The (1 0 1) surface of Ruddlesden-Popper Al2La2SrO7 (AlO termination above O, from the bulk band edges) was studied in r²SCAN, where its CBM depth below vacuum equals 2.69 eV.
The (100) surface of CaSnO2S (P4mm) (ending in half a plane of SnOS over CaO, from the bulk band edges) was studied in r²SCAN, where its CBM depth below vacuum equals 5.00 eV.
The (1 0 0) surface of TbCs3F6 (Fm-3m) (a half layer of Cs termination above F, from the bulk band edges) was studied in HSE (remark: 4f levels left out), where its CBM depth below vacuum equals 0.15 eV.
The (010) surface of NiFeO(PO4) (Pnma) (ending in half a plane of Ni over O, from the bulk band edges) was studied in r²SCAN+U, where its CBM depth below vacuum equals 4.47 eV.